DFT results

Formula & Symmetry & System & Method & Remark & Result \\
\hline
(20$\bar{2}$1)-oriented AlB2-type YB$_2$ surface & - & - & DFT (PBE) & - & γ$_{surf}$ 2.02 J m-2 \\
Si: silicon with 1 C, 2 O and 1 H added, and 1 Si removed, structure 57a550 & - & - & PBEsol & - & energy relative to the starting structure 0.05 eV \\
MgO: MgO with 1 C and 2 O added, and 2 Mg removed, in charge state −2, structure 5b9ba4 & - & - & PBEsol & - & energy relative to the starting structure 0.25 eV \\
orthorhombic Pr$_3$PtP$_2$ (praseodymium platinum phosphide) & Cmcm & (010) surface plane & RPBE & on the Pr side of (010), nearest to Pr and Pt & DFT-RPBE H$_2$ dissociation barrier starting from the gas-phase molecule 0.24 eV; E$_{TS}$ for H$_2$ dissociation in RPBE 0.24 eV \\